DFT results

| Compound | System | Functional | Remark | Result |
|---|---|---|---|---|
| bare (0001)-oriented Ru | band of the antisymmetric C-H stretch of CH3 bonded to N (the 3rd highest in wavenumber of 3 such; one mode per cell) at the reacting site after the step Ta(NMe2)5 → Ta(NMe2)4* + NMe2*, computational cell 1.0 nm² in area | PBEsol | another conformer than in r2SCAN+rVV10; the product may have lower forms | average length of the stretching bonds 1.115 Å |
| the reaction RhF* → Rh* + F* on Rh(111) precovered with 11.9 Zn per nm² | 1.01 nm² cell | harmonic transition-state theory on r2SCAN+rVV10//rev-vdW-DF2 | the same calculation in rev-vdW-DF2 missed its lab check on clean surfaces' barriers; the slab's lower magnetic state isn't used | 200 °C forward rate constant, log10(k/s⁻¹) 11.0; 300 °C forward rate constant, log10(k/s⁻¹) 11.3; 400 °C forward rate constant, log10(k/s⁻¹) 11.4 |